First-principles data

Formula  Symmetry  System  Functional  Remark  Result  measured
Pr8CoV3O16(AsO4)4  I-4  -  r2SCAN  4f moments left out  magnetic moment 0.00 μB per atom  -
PdRuSbTe3  P21  (001) surface  r2SCAN+rVV10  -  work function 4.86 eV  -
Mg2NiIr2Ga  Cmcm  -  r2SCAN  -  magnetic moment 0.00 μB per atom  -
Al1 Hf1 Ni1(110) surface  Imma  without spin polarization  r2SCAN  -  work function 3.82 eV  -
GaSe  C2/c  -  r2SCAN+rVV10  -  calculated band gap 0.64 eV  GaSe (phase not stated): band gap 2.09 eV (298 K)
scheelite-type silver perrhenate  -  -  HSE06  -  calculated least direct gap 3.74 eV  -
Cu1 O6 Pd1 V1  P$\bar{4}$2$_1$m  -  r2SCAN, harmonic  -  lowest optical phonon at Γ (negative if imaginary) by r2SCAN 82 cm⁻¹; highest phonon at Γ without the LO shift by r2SCAN 777 cm⁻¹; lowest phonon among the waves that double the cell (negative if imaginary) by r2SCAN 70 cm⁻¹; most imaginary phonon (negative, or 0 if there is none) by r2SCAN 0 cm⁻¹; top of the phonon spectrum by r2SCAN 778 cm⁻¹; mean phonon frequency by r2SCAN 384 cm⁻¹  -
nickel nitrate(01$\bar{1}$) surface  P$\bar{1}$  -  r2SCAN+U+rVV10  -  surface energy 0.15 J/m²  -
Bi2 S5 Sb4 Se2 Te4 Zn2  P$\bar{3}$m1  neutral V$_{\mathrm{Zn}}$ defect  r2SCAN+rVV10  -  change of the net moment by a vacancy 0.00 μB  -
Bi1 Ta26 W3  P4/mmm  -  r2SCAN+rVV10  -  mean surface energy of the equilibrium shape 0.71 J/m²; share of the equilibrium shape on its main form of face 83 %; flatness of the equilibrium shape 9.03; elongation of the equilibrium shape 1; sphericity of the equilibrium shape 0.46  -
Ba1 Ca1 O4 Si1(101) surface  P2$_1$2$_1$2$_1$  -  r2SCAN  -  surface energy 1.00 J/m²  -
As1 Hf1 P1 Sc1  P6$_3$/mmc  -  r2SCAN+rVV10  -  shear modulus 76 GPa; Young's modulus 187 GPa  -